{"formula": "BaSi7P10", "sg": "P1", "case": "+1.6% biaxial strain in the (001) plane, other dimensions held", "xc": "PET-OMat-S (machine-learned potential)", "total energy per atom referenced to zero strain [meV/atom]": 4.381, "average in-plane stress (σ_xx + σ_yy)/2 (tensile > 0) [GPa]": 2.029}
{"formula": "CaTiGe₂O₇", "sg": "No. 5", "case": "+0.5% equibiaxial strain in (001)", "xc": "MACE-MPA-0 (machine-learned potential)", "total energy per atom referenced to zero strain [meV/atom]": 0.342, "average in-plane stress (σ_xx + σ_yy)/2 (tensile > 0) [GPa]": 0.856}
{"formula": "In₄P₂BiSb", "sg": "No. 25", "case": "-1.5% uniaxial deformation along [100]", "xc": "AM05", "remark": "doubtful: the k-mesh, or the interpolation on it, may be too coarse", "total energy per atom referenced to zero strain [meV/atom]": 1.415, "uniaxial tensile stress (negative in compression) [GPa]": -0.903}
{"formula": "ordered Sn₀.₄Ge₀.₆Se₀.₄Te₀.₆", "sg": "No. 44", "case": "-1.5% uniaxial deformation along [001]", "xc": "r2SCAN", "total energy per atom referenced to zero strain [meV/atom]": 0.571, "uniaxial tensile stress (negative in compression) [GPa]": -0.440}
{"formula": "NbPdSi", "sg": "No. 62", "case": "+1% uniaxial deformation along [100]", "xc": "PET-MAD-S 1.6 (machine-learned potential)", "total energy per atom referenced to zero strain [meV/atom]": 0.748, "uniaxial tensile stress (negative in compression) [GPa]": 1.589}
{"formula": "B8 AlAs", "case": "+2% uniaxial deformation along [0001]", "xc": "HSE06", "remark": "doubtful", "total energy per atom referenced to zero strain [meV/atom]": 2.939}
{"formula": "InGaO₃", "sg": "No. 169", "case": "-2% uniaxial deformation along [0001]", "xc": "PET-MAD-S 1.6 (machine-learned potential)", "total energy per atom referenced to zero strain [meV/atom]": 1.561, "uniaxial tensile stress (negative in compression) [GPa]": -1.528}
{"formula": "stannite Cu₂ZnSiTe₄", "case": "-3% equibiaxial strain in (110)", "xc": "PBEsol", "total energy per atom referenced to zero strain [meV/atom]": 16.04, "average in-plane stress (σ_xx + σ_yy)/2 (tensile > 0) [GPa]": -3.271}